First-principles data

Pb4SnTe5 (R-3m, no. 166), (0001) biaxial strain, ε∥ = -3%, ε⊥ = 0
functional: r²SCAN
theoretical band-gap energy: 0.45 eV
experiment: Pb0.8Sn0.2Te (alloy, Fm-3m): band gap = 0.21 eV (300 K, p-type, near-surface region, from extrapolation of capacitance curve, electrolyte capacitance-voltage)

MgCuTeF (P4/nmm)
functional: PBEsol
GH: 12.66 GPa
isotropic Young's modulus in the Voigt–Reuss–Hill (VRH) scheme: 35.88 GPa
second-order elastic constant C11: 120.1 GPa
second-order elastic constant C12: 48.40 GPa
second-order elastic constant C13: 49.77 GPa

LaCuGaAl2 (Imm2, no. 44)
functional: r²SCAN
formation energy per atom: -0.53 eV per atom

FrRbK2OI2 (I4mm, no. 107)
functional: PBEsol
frequency of the lowest Γ-point optical mode (negative values denote imaginary frequencies): 30.97 cm-1
⟨ε∞⟩: 3.200
directionally averaged long-wavelength refractive index: 1.789

SrLa2SnO6 (R3, no. 146)
functional: HSE06
formation energy per atom: -2.83 eV per atom

Ta2TiAl9 (Fmmm)
functional: PBEsol
formation energy per atom: -0.36 eV per atom

ordered In0.5Al0.5P (P3m1, no. 156), -2.25% strain applied along the [0001] axis
functional: LDA
strain energy per atom: 5.094 meV per atom
uniaxial stress (+ tensile, − compressive): -3.210 GPa

B3N2As (P3m1), at 4 GPa
functional: PBEsol
atomic volume: 8.0 Å3/atom

TaRuNiZn (F-43m)
functional: r²SCAN
volumetric mass density: 12.20 g/cm3
average nearest-neighbour interatomic distance: 2.618 Å
a: 6.046 Å
average distance from the Ni site to its 8 nearest neighbors: 2.618 Å

HfZrTiSe6 (P312)
functional: rVV10
frequency of the lowest Γ-point optical mode (negative values denote imaginary frequencies): 55.80 cm-1

CaPtGe (Imm2, no. 44), at 4.5 GPa
functional: r²SCAN
distance from Pt to its farthest first-shell neighbor: 2.531 Å
dilatation ΔV/V: -4.262 %

ordered GaP0.6As0.4 (I-4m2, no. 119)
functional: r²SCAN
atomic volume: 21.2 Å3/atom

ordered Cd0.4Hg0.4Zn0.2S (I-4m2, no. 119)
functional: PBEsol
second-order elastic constant C13: 57.05 GPa
second-order elastic constant C33: 79.99 GPa
second-order elastic constant C44: 27.39 GPa
ν_VRH: 0.365
longitudinal wave speed cL in a polycrystal: 3.874 km/s
aggregate shear-wave velocity VS: 1.788 km/s

Co3PtN (Pm-3m, no. 221)
functional: HSE06
atomic volume: 11.2 Å3/atom

VRuIr2O8 (Immm, no. 71)
functional: PBEsol
remark: doubtful
GH: 94.64 GPa
isotropic Young's modulus in the Voigt–Reuss–Hill (VRH) scheme: 255.6 GPa
ω_max(Γ) of the simulation cell: 730.4 cm-1
ν_VRH: 0.350
longitudinal wave speed cL in a polycrystal: 6.775 km/s
aggregate shear-wave velocity VS: 3.250 km/s

NaIn2BiI6 (R3, no. 146)
functional: r²SCAN
frequency of the lowest Γ-point optical mode (negative values denote imaginary frequencies): 28.52 cm-1